Calculated properties

HfZnGa$_{2}$ (No. 123), on the lattice of TiZnGa2 / HSE06 / computed band gap: 0.00 eV
TaW3 (Immm) / mBEEF / D(E) averaged from about 0.2 eV below to about 0.2 eV above E$_{F}$: 0.356 states/eV per atom / average v$_{F}$: 8.301 10⁵ m/s